Computed values

Task: estimate the GGA-PBEsol result for Ta4Ir4Al7Pb [Fmm2] (two solute atoms near each other).
Answer: near-Fermi-level density of states (DOS, window half-width ≈ 0.4 eV) 0.364 states/eV per atom

Q: What does HSE give for the Hf_Ta defect in Ta2Nb2MoP5 [P-6m2] (substitution level 1/6)?
A: The near-Fermi-level density of states (DOS, window half-width ≈ 0.4 eV) is 0.204 states/eV per atom.

Q: What does DFT-LDA give for the Ge_Ga defect in ScZn2Ga [P4/mmm] (x_Ge = 12.5%)?
A: The near-Fermi-level density of states (DOS, window half-width ≈ 0.4 eV) is 0.517 states/eV per atom.

Task: estimate the GGA-PBEsol result for S substituting for B in RuB2 [Pmmn] (1 in 16).
Answer: near-Fermi-level density of states (DOS, window half-width ≈ 0.4 eV) 0.280 states/eV per atom

Task: estimate the BEEF-vdW result for Ti3C2O [C2/m].
Answer: near-Fermi-level density of states (DOS, window half-width ≈ 0.4 eV) 0.356 states/eV per atom

Q: What does r²SCAN+SOC give for the Sn_Si defect in monoclinic Pt3Si (substitution level 1/8)?
A: The near-Fermi-level density of states (DOS, window half-width ≈ 0.4 eV) is 0.310 states/eV per atom.

Q: What does r²SCAN+SOC give for the Tl_In defect in LaInAl [Pnma] (x_Tl = 25%)?
A: The near-Fermi-level density of states (DOS, window half-width ≈ 0.4 eV) is 0.632 states/eV per atom.

Task: estimate the DFT-LDA result for Hf2Ti4In3 [C2/m].
Answer: near-Fermi-level density of states (DOS, window half-width ≈ 0.4 eV) 1.062 states/eV per atom

Q: What does r²SCAN+D3(BJ)+SOC give for the Li_Mg defect (site 1 of 2) in Mg3Pt12Au [P4/mmm] (substitution level 1/6)?
A: The near-Fermi-level density of states (DOS, window half-width ≈ 0.4 eV) is 0.774 states/eV per atom.

Q: What does HSEsol give for Mg8LaSb6 [R-3]?
A: The near-Fermi-level density of states (DOS, window half-width ≈ 0.4 eV) is 0.180 states/eV per atom.

Q: What does GGA-PBEsol give for the neutral V_Pd defect in Pt2PdGe [Fmmm] (32-atom supercell)?
A: The near-Fermi-level density of states (DOS, window half-width ≈ 0.4 eV) is 0.379 states/eV per atom.

In the lab, CoS2 (Pa-3) shows an ordered moment of 0.9 μB (pyrite type, for Co, neutron diffraction and NMR).
Q: What does GGA-PBEsol give for cattierite (CoS2)?
A: The near-Fermi-level density of states (DOS, window half-width ≈ 0.4 eV) is 0.604 states/eV per atom, the spin polarisation near the Fermi level is 16.28 % and the largest local spin magnetic moment μ_spin is 0.718 μ_B.

Q: What does HSE06+D3(BJ) give for Ta6S11Br [P31m] (intermediate defect pair)?
A: The near-Fermi-level density of states (DOS, window half-width ≈ 0.4 eV) is 0.434 states/eV per atom.

Task: estimate the SOGGA result for La3Pt4 [R-3].
Answer: near-Fermi-level density of states (DOS, window half-width ≈ 0.4 eV) 0.499 states/eV per atom

Q: What does GGA-PBEsol give for the neutral V_S defect in La5Pb3S [P63/mcm] (36-atom supercell)?
A: The near-Fermi-level density of states (DOS, window half-width ≈ 0.4 eV) is 0.859 states/eV per atom.

Q: What does r²SCAN-L give for the Cd_Cu defect in Cu2GeTe3 [Imm2] (x_Cd = 25%)?
A: The near-Fermi-level density of states (DOS, window half-width ≈ 0.4 eV) is 0.209 states/eV per atom.

Task: estimate the GGA-PBEsol result for the neutral V_Zr defect (20-fold site) in Zr3Pd2Zn7 [C2/m] (36-atom supercell).
Answer: near-Fermi-level density of states (DOS, window half-width ≈ 0.4 eV) 0.836 states/eV per atom

Q: What does r²SCAN give for CaNb2Ir2 [I4/mmm]?
A: The near-Fermi-level density of states (DOS, window half-width ≈ 0.4 eV) is 0.490 states/eV per atom.

Q: What does OFR2 give for the neutral V_Ta defect in TiTaFeCo [F-43m] (32-atom supercell)?
A: The near-Fermi-level density of states (DOS, window half-width ≈ 0.4 eV) is 0.643 states/eV per atom, the spin polarisation near the Fermi level is 55.98 % and the largest local spin magnetic moment μ_spin is 1.156 μ_B.

Q: What does AM05 give for Nb2WMo4 [R3m]?
A: The near-Fermi-level density of states (DOS, window half-width ≈ 0.4 eV) is 0.514 states/eV per atom.

Q: What does r²SCAN+rVV10 give for the Al_Sn defect in HfSnTe4 [P3m1] (substitution level 1/4)?
A: The near-Fermi-level density of states (DOS, window half-width ≈ 0.4 eV) is 0.315 states/eV per atom.

Task: estimate the SG4 result for Nb substituting for Ti in Ti2GaN [P63/mmc] (1 in 16).
Answer: near-Fermi-level density of states (DOS, window half-width ≈ 0.4 eV) 0.435 states/eV per atom

Task: estimate the GGA-PBEsol result for the neutral V_Rh defect (next to 6 Rh and 6 Ru) in Ru4Rh5 [I4/mmm] (27-atom supercell).
Answer: near-Fermi-level density of states (DOS, window half-width ≈ 0.4 eV) 1.082 states/eV per atom

Q: What does optB88-vdW give for the neutral Zr_Re defect in ZrReSe4 [P-1] (36-atom supercell)?
A: The near-Fermi-level density of states (DOS, window half-width ≈ 0.4 eV) is 0.400 states/eV per atom.

Task: estimate the GGA-PBEsol result for the Nb_U defect in USiS [P4/nmm] (substitution level 1/8).
Answer: near-Fermi-level density of states (DOS, window half-width ≈ 0.4 eV) 1.461 states/eV per atom, spin polarisation near the Fermi level 49.04 %, cell spin magnetic moment 12.09 μ_B and largest local spin magnetic moment μ_spin 1.653 μ_B

Q: What does r²SCAN+rVV10 give for the Ag_Ni defect (4-fold site) in Y2RuNi3Si4 [P-4m2] (substitution level 1/12)?
A: The near-Fermi-level density of states (DOS, window half-width ≈ 0.4 eV) is 0.365 states/eV per atom.

Q: What does r²SCAN give for the neutral V_Co defect (site 3 of 3) in Fe13Co3 [P4/mmm] (32-atom supercell)?
A: The near-Fermi-level density of states (DOS, window half-width ≈ 0.4 eV) is 0.558 states/eV per atom, the spin polarisation near the Fermi level is -51.46 %, the cell spin magnetic moment is 78.55 μ_B and the largest local spin magnetic moment μ_spin is 2.943 μ_B.

Task: estimate the SG4 result for AgAu2Sn [Cmc21].
Answer: near-Fermi-level density of states (DOS, window half-width ≈ 0.4 eV) 0.370 states/eV per atom

Task: estimate the rVV10 result for P substituting for Se (site 2 of 4) in HfSeTe [Pm] (1 in 8).
Answer: near-Fermi-level density of states (DOS, window half-width ≈ 0.4 eV) 0.233 states/eV per atom

Task: estimate the r²SCAN result for the Cu_Ru defect (site 2 of 5) in Ru5Ni3 [P3m1] (x_Cu = 5%) (remark: doubtful: the cells may be in different spin or electronic states, so their differences needn't come from the stated change).
Answer: near-Fermi-level density of states (DOS, window half-width ≈ 0.4 eV) 1.115 states/eV per atom

Task: estimate the HSE result for Cr3Si-type Nb3Al.
Answer: near-Fermi-level density of states (DOS, window half-width ≈ 0.4 eV) 0.951 states/eV per atom

Q: What does GGA-PBEsol give for the neutral In_Mg defect in Mg4In4Sn [I4/mmm] (27-atom supercell)?
A: The near-Fermi-level density of states (DOS, window half-width ≈ 0.4 eV) is 0.406 states/eV per atom.